Simulation summary

- wurtzite-structured BeO(10−10) covered by Hf(0001): r2SCAN+rVV10 interfacial distance 2.23 Å